Crystal & Symmetry & Functional & Result \\
\hline
Cr2Fe5SiB2 & P4/mbm & r²SCAN + spin-orbit coupling & chromium orbital moment m_orb for S ∥ c 0.003 μB; orbital moment μ_L of Cr for spins parallel to the a axis -0.005 μB \\
Sr2MnPt3As4 & P-4m2 & r²SCAN + spin-orbit coupling & manganese orbital moment m_orb for S ∥ c 0.000 μB; orbital moment μ_L of Mn for spins parallel to the a axis 0.022 μB \\
Cr2Fe5 & I4/mmm & r²SCAN + spin-orbit coupling & chromium orbital moment m_orb for S ∥ c -0.010 μB; orbital moment μ_L of Cr for spins parallel to the a axis -0.012 μB \\
HfMnNi6 & P4/mmm & r²SCAN + spin-orbit coupling & hafnium orbital moment m_orb for S ∥ c -0.001 μB; manganese orbital moment m_orb for S ∥ c 0.017 μB; orbital moment μ_L of Mn for spins parallel to the a axis 0.016 μB \\